Computed values

* Rh3Co3Mo2 (space group No. 38): r2SCAN average Mo Bader charge 0.84 e, average Co Bader charge -0.02 e, average Rh Bader charge -0.54 e
* La6GeAs5 (space group No. 12): r²SCAN+rVV10 average La Bader charge 1.63 e, average Ge Bader charge -1.56 e, average As Bader charge -1.65 e
* Heusler FeRu2Si: r2SCAN average Ru Bader charge -0.61 e, average Fe Bader charge 0.70 e, average Si Bader charge 0.52 e
* LaFeBN (space group P4/nmm): r2SCAN average La Bader charge 1.72 e, average Fe Bader charge 0.12 e, average B Bader charge 0.20 e, average N Bader charge -2.05 e
* Ga8Zn (space group No. 139): r2SCAN average Zn Bader charge 0.09 e, average Ga Bader charge -0.01 e
* NiCu9Au2 (space group P-1): r2SCAN average Ni Bader charge 0.02 e, average Cu Bader charge 0.11 e, average Au Bader charge -0.52 e
* Na2K2SeS (space group No. 99): r²SCAN+rVV10 average K Bader charge 0.78 e, average Na Bader charge 0.81 e, average Se Bader charge -1.58 e, average S Bader charge -1.61 e
* LiGaN4H8 (space group No. 14): r²SCAN+rVV10 average Li Bader charge 0.89 e, average Ga Bader charge 1.70 e, average N Bader charge -1.35 e, average H Bader charge 0.35 e
* ZrMnCs2Se4 (space group No. 70): r²SCAN+rVV10 average Cs Bader charge 0.81 e, average Mn Bader charge 1.05 e, average Zr Bader charge 1.87 e, average Se Bader charge -1.14 e
* SrAg5Zn7 (space group Imm2): r2SCAN average Sr Bader charge 1.40 e, average Ag Bader charge -0.38 e, average Zn Bader charge 0.07 e
* Zn3IrLa (space group No. 63): r2SCAN average La Bader charge 1.55 e, average Ir Bader charge -1.45 e, average Zn Bader charge -0.03 e
* V9GaGe2 (space group Pmmm): r2SCAN average V Bader charge 0.45 e, average Ga Bader charge -1.18 e, average Ge Bader charge -1.42 e
* Sb3Te2S (space group No. 164): r²SCAN+rVV10 average Sb Bader charge 0.55 e, average Te Bader charge -0.37 e, average S Bader charge -0.90 e
* Na2Ge2S5 (space group No. 63): r2SCAN average Na Bader charge 0.88 e, average Ge Bader charge 1.42 e, average S Bader charge -0.92 e
* PdCrV2 (space group No. 123): r2SCAN average V Bader charge 0.73 e, average Cr Bader charge -0.34 e, average Pd Bader charge -1.12 e
* AuLaOTe (space group No. 67): r2SCAN average La Bader charge 2.02 e, average Au Bader charge -0.10 e, average O Bader charge -1.36 e, average Te Bader charge -0.56 e